Simulation summary

orthorhombic HfNbSi in Ima2 | BEEF-vdW | density of states within about 0.2 eV of the Fermi energy: 0.596 states/eV per atom
trigonal In4Sb2S3 in P-3m1 | TASK | density of states within about 0.2 eV of the Fermi energy: 0.292 states/eV per atom
cubic TiVMoRu in F-43m | DFT (r2SCAN) | density of states within about 0.2 eV of the Fermi energy: 0.730 states/eV per atom | mean Fermi velocity ⟨v_F⟩: 4.372 10⁵ m/s | Drude ħω_p (rms average over x, y and z): 6.045 eV | ⟨ρλ⟩ (orientational average): 7.102 10⁻¹⁶ Ω m²
orthorhombic HfZr3CN2 in Imm2, at the lattice parameters of HfNb3CN2 | hybrid DFT (HSE06) | density of states within about 0.2 eV of the Fermi energy: 0.492 states/eV per atom
NiAs-type AlAs in P63/mmc, +1.2% biaxial strain in the (0001) plane | r2SCAN-L | density of states within about 0.2 eV of the Fermi energy: 0.156 states/eV per atom | mean Fermi velocity ⟨v_F⟩: 7.164 10⁵ m/s | elastic strain energy: 2.215 meV atom⁻¹ | direction-averaged in-plane stress σ_ip (positive for tension): 2.179 GPa
rhombohedral Nb2W5 in R-3m, (0001) in-plane biaxial strain of -0.5% | hybrid DFT (HSE06) | density of states within about 0.2 eV of the Fermi energy: 0.340 states/eV per atom | elastic strain energy: 0.764 meV atom⁻¹
tetragonal TiCo3Zn2 in P4/mmm | DFT (LDA) | density of states within about 0.2 eV of the Fermi energy: 0.625 states/eV per atom
tetragonal SrPdCuGe2 in I-4m2, pressurized to 4 GPa | SG4 | density of states within about 0.2 eV of the Fermi energy: 0.469 states/eV per atom
BaMgAg2In2 in P-3m1 | r2SCAN+SOC | density of states within about 0.2 eV of the Fermi energy: 0.466 states/eV per atom
tetragonal CaSc2In3 in P4/mmm | DFT (r2SCAN) | density of states within about 0.2 eV of the Fermi energy: 0.682 states/eV per atom | Drude ħω_p (rms average over x, y and z): 3.364 eV | basal-plane Drude plasma energy ħω_p: 3.733 eV | ω_p ∥ c: 2.467 eV | ⟨ρλ⟩ (orientational average): 19.89 10⁻¹⁶ Ω m² | in-plane ρλ product: 16.26 10⁻¹⁶ Ω m²
TaVIr2 in I-4m2 | PBEsol+SOC | density of states within about 0.2 eV of the Fermi energy: 0.872 states/eV per atom
Ti4Ta4CrMo in P-1, -1.2% biaxial strain in the (001) plane | hybrid DFT (HSE06) | density of states within about 0.2 eV of the Fermi energy: 0.842 states/eV per atom | elastic strain energy: 4.208 meV atom⁻¹ | direction-averaged in-plane stress σ_ip (positive for tension): -3.502 GPa
W | WC | density of states within about 0.2 eV of the Fermi energy: 0.462 states/eV per atom | mean Fermi velocity ⟨v_F⟩: 8.140 10⁵ m/s
hexagonal ZrCuSn in P63/mmc | DFT (LDA) | density of states within about 0.2 eV of the Fermi energy: 0.394 states/eV per atom
orthorhombic RuRhAl in Cmcm, at the lattice parameters of RuCoAl | DFT (PBEsol) | density of states within about 0.2 eV of the Fermi energy: 1.013 states/eV per atom
monoclinic MoWGe2Si2 in C2/m | DFT (r2SCAN) | density of states within about 0.2 eV of the Fermi energy: 0.105 states/eV per atom | Drude ħω_p (rms average over x, y and z): 2.422 eV | ⟨ρλ⟩ (orientational average): 53.81 10⁻¹⁶ Ω m²